{"formula": "Ca2(O2)F2", "sg": "C2/c", "xc": "the Bethe-Salpeter equation for an X-ray absorption spectrum (on r²SCAN's bands)", "O K-edge XANES first-peak cross section (BSE) [Mb]": 5.41}
{"formula": "(NO)(PF6)", "sg": "P1", "xc": "the Bethe-Salpeter equation for an X-ray absorption spectrum (on r²SCAN's bands)", "O K-edge XANES first-peak cross section (BSE) [Mb]": 9.94}
{"formula": "Li3(O2)F", "sg": "R-3c", "xc": "the Bethe-Salpeter equation for an X-ray absorption spectrum (on r²SCAN's bands)", "O K-edge XANES first-peak cross section (BSE) [Mb]": 5.75}
{"formula": "CuNOF4", "sg": "P-1", "xc": "the Bethe-Salpeter equation for an X-ray absorption spectrum (on r²SCAN's bands)", "O K-edge XANES first-peak cross section (BSE) [Mb]": 9.41}
{"formula": "dry ice (CO2)", "xc": "the Bethe-Salpeter equation for an X-ray absorption spectrum (on r²SCAN's bands)", "O K-edge XANES first-peak cross section (BSE) [Mb]": 6.13}